Calculated properties

| Formula | Space group | Theory | Volume [Å³/atom] |
|---|---|---|---|
| Li2Ca9PbNi4Si8O32 | P1 | r²SCAN | 12 |
| N2 Na1 Sb1 | R-3m | r2SCAN+rVV10 | 12 |
| Bi1 O36 Pb17 Ti6 | Cm | r2SCAN+rVV10 | 15 |
| Mn8 Si1 | Fmm2 | r²SCAN | 13 |
| Cu1 Mg4 O5 | I4/m | r2SCAN+U | 9 |
| Zr4MoC5 | I4/m | r²SCAN | 12 |
| Ag4 Br4 Ge3 H12 I8 P4 Sn1 | P1 | HSE | 29 |
| Gd15 O40 Si8 Ti1 | P1 | r²SCAN | 13 |